When AlZn3Na (P6/mmm, #191) is calculated with r2SCAN meta-GGA, the density is 4.676 g/cm3, the average nearest-neighbor distance is 2.641 Å, the lattice parameter a is 5.515 Å, the c is 6.635 Å and the mean distance d_avg of the 2 nearest atoms from the Zn site is 2.554 Å. We ran PET-OMat-S (machine-learned potential) on AlBN2 (Pmmn) (remark: doubtful: it includes the strain energy of another functional's geometry) and found that its formation energy from the elements is -0.90 eV/atom.